Computed values

r2SCAN+rVV10 gives AgFeCrF₇ (space group #9) a calculated E_gap of 1.30 eV.
r2SCAN+U+rVV10 predicts that RbMnCl3 (space group Pnma) has a largest altermagnetic band splitting of 0.05 eV, an average altermagnetic spin splitting of 0.004 eV and an energy of the lowest non-altermagnetic order relative to the lowest altermagnetic order of 5.5 meV per magnetic atom.
r2SCAN gives GdMgAu2 (space group Fm-3m) a crystal density of 11.39 g/cm³, a decomposition energy (negative if stable) of 17 meV/atom, a cohesive energy of 3.91 eV atom⁻¹ and a DOS at the Fermi level of 0.50 per eV per atom.
diffusion Monte Carlo on cohesion (with LDA's fixed nodes) predicts that BaBeO₂ (space group #140) has an E_coh (DMC) of 5.41 eV atom⁻¹.
r2SCAN predicts that Mg(ClO₄)₂ (space group #14) has a crystal density of 2.62 g/cm³, a decomposition energy (negative if stable) of 83 meV/atom and a cohesive energy of 2.99 eV atom⁻¹. In experiments on it, the density is 2.6 g/cm³ (given as specific gravity).
r2SCAN gives LaRh (space group Pm-3m) a formation energy from the elements of -0.66 eV atom⁻¹. Experiment gives LaRh (Cmcm) a formation enthalpy of -113 kJ/mol (298 K, high temperature calorimetry).
a learned potential, harmonic, on a structure that the potential relaxed and DFT didn't predicts that BaSr4O5 (space group I4/mmm) has a lowest Γ-point optical phonon frequency from a machine-learned potential (negative if imaginary) of 67 1/cm, a maximum phonon frequency at Γ from a machine-learned interatomic potential (no NAC) of 456 1/cm, a lowest cell-doubling zone-boundary phonon frequency (MLIP, imaginary modes shown as negative) of 38 1/cm, a most negative phonon frequency (MLIP, 0 if no imaginary modes) of 0 1/cm, a maximum phonon frequency (machine-learning potential) of 506 1/cm and an average phonon frequency from a machine-learning interatomic potential of 212 1/cm.
r2SCAN+U gives scheelite-type BaMoO4 (space group I41/a) a formation energy from the elements of -2.67 eV atom⁻¹. In experiments on BaMoO4 (I41/a), the formation enthalpy is -372.4 kcal/mol, or -2.691 eV/atom (298 K).
r2SCAN+rVV10 predicts that SrTa₂O₆ (space group #15) has a magnetization M of 0.00 Bohr magnetons per atom.
HSE06 predicts that CoAlH₆ (space group #148) has a calculated E_gap of 2.83 eV.
HSE06 gives CsRbCrO₄ (space group #12) a calculated E_gap of 4.52 eV.
r2SCAN+rVV10 predicts that K₂Mo₅O₁₅ (space group #11) has a crystal density of 4.41 g/cm³, a decomposition energy (negative if stable) of 9 meV/atom, a cohesive energy of 5.60 eV atom⁻¹ and a DOS at the Fermi level of 0.06 per eV per atom.